{"compound": "Cu", "space_group": "Fm-3m", "system": "C-Cl pair (interstitial C and Cl on Cu's site), 108-site supercell, 3.38 Å apart, sharing no host neighbours, C beside 6 Cu", "method": "r²SCAN", "displacement of Cl from the ideal lattice site [Å]": 0.34}